{"compound": "wurtzite-stannite Ag2HgSnS4", "system": "substitutional Se on the S site (site 2 of 3), 1-in-16 replacement", "method": "GW (G0W0 from HSE06)", "theoretical width of the largest electronic gap close to E_F [eV]": 0.889, "theoretical highest occupied to lowest unoccupied eigenvalue gap [eV]": 0.889, "expt.": "undoped Ag2HgSnS4 (wurtzite-stannite, Pmn21): band gap 1.32 eV"}